Computed values

Crystal & Symmetry & System & experimental value & Method & Remark & Result \\
\hline
trirutile zinc tantalate & - & (001) facet, d$_{slab}$ = 4.6 Å & bulk ZnTa2O6 (Pbcn): band gap 4.36 eV & HSE06 & - & calculated bandgap 2.32 eV \\
N$_4$NbTaV$_2$ & P-6m2 & - & - & HSEsol & - & DOS within ~0.4 eV of E$_F$ 0.186 states/eV per atom \\
La2Pd3AuAs4 & C222 & - & - & MS0 & - & DOS within ~0.4 eV of E$_F$ 0.338 states/eV per atom \\
Ge$_3$IrSr & I4mm & (100) facet, d$_{slab}$ = 8.9 Å & - & HSE06 & - & WF 3.98 eV \\
BiPd$_2$Sr & R-3m & P at the Bi position, 1 out of 8 & - & MS1 & doubtful: it includes the strain energy of another functional's geometry & substitutional energy 0.23 eV \\
4Hb-tantalum(IV) selenide & P6$_3$/mmc & Pd at the Ta position (site 2 of 2), 1 out of 12 & - & rVV10 & - & DOS within ~0.4 eV of E$_F$ 0.616 states/eV per atom \\
La$_3$LuO$_6$ & Pm & N at the O position (site 1 of 6), 1 out of 18 & - & TM & - & M$_{tot}$ per cell 1 Bohr magnetons; maximum site-projected spin moment 0.496 Bohr magnetons \\
CN & Pnnm & Zn substituting for C, 1 in 16 & - & DD-RSH-CAM & - & calculated largest spacing between adjacent energy levels near the Fermi level 3.446 eV; calculated occupied-unoccupied gap 3.446 eV \\
HSe$_2$Ta & Cm & - & - & rVV10 & - & isotropic shear modulus μ (Hill approximation) 30.78 GPa; Young's modulus (Voigt–Reuss–Hill average) 77.37 GPa; elastic constant C$_{11}$ 187.4 GPa; elastic constant C$_{12}$ 55.85 GPa; elastic constant C$_{13}$ 12.99 GPa; elastic constant C$_{33}$ 50.18 GPa \\
SrCo4Ge6 & I-42m & - & - & PBEsol & - & elastic constant C$_{33}$ 277.5 GPa; elastic constant C$_{44}$ 87.90 GPa; Poisson's ratio from the Hill-averaged bulk and shear moduli 0.275; v$_L$ (polycrystal) 5.491 km/s; aggregate shear-wave velocity V$_S$ 3.061 km/s; θ$_D$^el 409.4 K \\
Pd8CuIn2 & C2/m & - & - & HSE06 & - & calculated bandgap 0.00 eV \\
rock-salt niobium(IV) carbide & - & Mn at the Nb position, 1 out of 16 & - & r²SCAN & doubtful & M$_{tot}$ per cell 2.264 Bohr magnetons \\
Bi$_4$GeSnTe$_8$ & P2/m & 2D slab, number of layers: 1 & - & r2SCAN+rVV10 & - & avg. NN distance r$_{NN}$ 3.039 Å; z$_{max}$ − z$_{min}$ of the atomic positions 11.14 Å; lattice constant a 4.359 Å; b-axis lattice constant 7.566 Å \\
corundum-type titanium sesquioxide & R-3c & Cu at the Ti position, 1 out of 16 & - & r²SCAN & - & substitutional energy 3.67 eV \\
P$_2$RuSc$_6$ & P31m & neutral Ru-on-P antisite defect, supercell size: 27 atoms & - & HSE06 & - & DOS within ~0.4 eV of E$_F$ 0.648 states/eV per atom \\
Pd$_3$S$_8$V$_2$ & - & P at the S position (3-fold site) in a sheet, 12.5% P substitution & - & r²SCAN & doubtful & WF 6.61 eV \\